cubic aluminium phosphide (strained +3.38% in shear between [110] and [001]) was studied in DFT-r2SCAN, where its lowest optical-branch frequency at the BZ center (negative for an imaginary mode) equals 433.9 cm^-1.

Within SevenNet-0 (machine-learned potential), Ga2NP (P3m1) is found to have a lowest optical-branch frequency at the BZ center (negative for an imaginary mode) of 83.51 cm^-1.

KAgTa2O6 (R32) was studied in DFT-PBEsol, where its lowest optical-branch frequency at the BZ center (negative for an imaginary mode) equals 49.02 cm^-1.

An atomically thin sheet of GeBiSbTe4 was studied in DFT-PBEsol, where its lowest optical-branch frequency at the BZ center (negative for an imaginary mode) equals 32.27 cm^-1.